First-principles data

N2H4* → 2 NH2* on CO-precovered Ru(0001) (9.8 CO/nm²), in-plane cell area 1.02 nm²
functional: harmonic transition-state theory on RPBE//rev-vdW-DF2
remark: any barrier to entering the layer is left out
log10 of the unblocked reaction probability per gas-surface encounter at 300 °C (no blocking by the layer): -4.9